| Formula | Case | Theory | Remark | Result |
|---|---|---|---|---|
| a-GaZnO (Ga:Zn = 2:1) | O atom (bonded to 3 Ga; 3.95 Å from the defect) at interstitial H (charge +1; as a hydroxyl; nearest metals Zn at 2.3 Å, Ga at 2.4 Å, Zn at 2.5 Å, Ga at 2.7 Å and Ga at 3.2 Å) | HSE06 on r2SCAN geometries | such values missed their lab check; a learned potential made the glass; includes a lasting rearrangement of the glass | ¹⁷O quadrupole coupling C_Q (eQV_zz/h) 6.69 MHz |
| a-InGaO (In:Ga = 1:5) | O atom (bonded to 1 In and 2 Ga; 2.68 Å from the defect) at an O vacancy (charge +2; the missing O was bonded to 1 In and 2 Ga; nearest metals Ga at 2.4 Å, Ga at 2.6 Å, In at 2.6 Å, In at 3.0 Å and Ga at 3.1 Å) | LAK on r2SCAN geometries | such values missed their lab check; a learned potential made the glass; includes a lasting rearrangement of the glass | ¹⁷O quadrupole coupling C_Q (eQV_zz/h) 5.13 MHz |
| a-InGaO (In:Ga = 2:1) | O atom (bonded to 2 In and 1 Ga; 3.99 Å from the defect) at an O vacancy with one H 4.1 Å away (charge -1; as H on metal; the missing O was bonded to 1 In and 2 Ga; the metals nearest to the vacant site are In at 1.6 Å, In at 1.6 Å, In at 2.9 Å, In at 3.2 Å and Ga at 3.5 Å) | r2SCAN meta-GGA | such values missed their lab check; a learned potential made the glass; metals trap two of the electrons, and in HSE06 such forms are almost never as stable as charge +1 | ¹⁷O quadrupole coupling C_Q (eQV_zz/h) 5.59 MHz; η_Q 0.10 |
| a-InZnO (In:Zn = 2:1) | O atom (bonded to 4 In at 2.13 to 2.26 Å), defect-free, melt-quenched sample 3 | HSE06 on r2SCAN geometries | such values missed their lab check; a learned potential made the glass | ¹⁷O quadrupole coupling C_Q (eQV_zz/h) -3.12 MHz |
| amorphous In-Zn oxide (In:Zn = 1:5) | O atom (bonded to 1 In and 3 Zn; 3.42 Å from the defect) at an O vacancy (charge +2; the missing O was bonded to 4 Zn; nearest metals Zn at 1.9 Å, Zn at 2.0 Å, Zn at 2.1 Å, Zn at 2.9 Å and Zn at 3.3 Å) | LAK on r2SCAN geometries | such values missed their lab check; a learned potential made the glass | ¹⁷O quadrupole coupling C_Q (eQV_zz/h) 2.38 MHz |
| a-GaZnO (Ga:Zn = 1:1) | O atom (bonded to 2 Ga and 1 Zn at 1.84 to 1.97 Å) (the higher in coupling of 2 such), defect-free, melt-quenched sample 3 | HSE06 on r2SCAN geometries | such values missed their lab check; a learned potential made the glass | ¹⁷O quadrupole coupling C_Q (eQV_zz/h) 6.17 MHz |
| a-InGaZnO4 cooled at a rate of 3 × 10¹² K/s | O atom (bonded to 1 In, 1 Ga and 1 Zn at 1.82 to 2.07 Å) (the higher in coupling of 2 such), defect-free, melt-quenched sample 6 | r2SCAN meta-GGA | such values missed their lab check; a learned potential made the glass | ¹⁷O quadrupole coupling C_Q (eQV_zz/h) 5.84 MHz; η_Q 0.38 |
| amorphous Ga2O3 | O atom (bonded to 4 Ga at 1.92 to 2.24 Å), defect-free, quenched sample 5 | HSE06 on r2SCAN geometries | such values missed their lab check; a learned potential made the glass; the sign means little, as η is near 1 | ¹⁷O quadrupole coupling C_Q (eQV_zz/h) 2.75 MHz |